* InAl3As3Sb (P3m1), neutral As-on-Sb antisite, 32-atom cell: HSE03 calculated widest gap near the Fermi level 1.071 eV, calculated gap between filled and empty levels 1.071 eV
* Ta6Mo5Co (Immm): r2SCAN+rVV10 density of states within about 0.4 eV of the Fermi level 0.582 states/eV per atom
* BaPd2GeAs (I4/mmm), neutral Ge-on-As antisite, 30-atom cell: HISS density of states within about 0.4 eV of the Fermi level 0.310 states/eV per atom
* InAlGa2P3Sb (Pm): r2SCAN energy of mixing from InAl3P3Sb and InGa3P3Sb in the R3m structure 6.042 meV/atom
* Ti2TaZn6(10-10) surface (P6/mmm), 12.6 Å slab: HSEsol density of states within about 0.2 eV of the Fermi level 0.581 states/eV per atom
* Mg3PdCu (Cmcm), (100) surface, 6.7 Å film: PBEsol work function 3.97 eV
* InSb2Se (R3m), sheet, 3 layers: HSEsol (remark: doubtful) work function 5.44 eV
* InBiS (C2/m): rVV10 lowest optical phonon at the zone centre (negative if imaginary) 37.02 cm⁻¹
* Sc2Cd (Fmmm): MACE-MPA-0 (machine-learned potential) volume 23.4 Å³ per atom
* RuAl5 (I4/mcm): TM density of states within about 0.4 eV of the Fermi level 0.453 states/eV per atom
* SrZn3 (Pmmn), (100) surface, 8.6 Å film: r2SCAN+SOC density of states within about 0.2 eV of the Fermi level 0.535 states/eV per atom
* Ge4S6TeSe, two-dimensional structure: HSE06 (remark: doubtful: it includes the strain energy of another functional's geometry) formation energy -0.14 eV per atom